Crystal	Space group	System	Method	Remark	DOS within ~0.2 eV of EF [states/eV per atom]
HfNbO4	No. 166	+3.6% [0001] uniaxial strain	LAK	-	0.851
LiIn2	No. 164	-	PBEsol+D3(BJ)	doubtful	0.292